{"formula": "defect chalcopyrite CdGa2S4", "sg": "I-4", "xc": "B1WC", "computed VBM–CBM gap [eV]": 3.22, "experimental value": "band gap 3.44 eV (298 K, direct; nature of gap disputed, absorption)"}